{"formula": "CoRh", "sg": "R3̄m", "xc": "DFT-PBE", "lattice constant a [Å]": 2.647, "lattice constant c [Å]": 12.75, "density [g/cm³]": 10.42, "mean distance to the nearest neighbour [Å]": 2.617, "shortest distance between two atoms [Å]": 2.617}
{"formula": "BiScLi₂S₄(010) slab", "sg": "C2/m", "case": "3.8 Å film", "xc": "DFT-PBE", "ionization potential [eV]": 5.81}